Computed values

Within DFT (r2SCAN), Sc2VPd9 (P4/mmm) is found to have a mean Bader charge (Sc) of 1.66 e, a mean Bader charge (V) of 1.29 e and a mean Bader charge (Pd) of -0.51 e.
CoRuSb4 (P2/m) was studied in DFT (r2SCAN), where its nearest neighbours (Co–Sb) equals 2.54 Å and its nearest neighbours (Ru–Sb) equals 2.65 Å.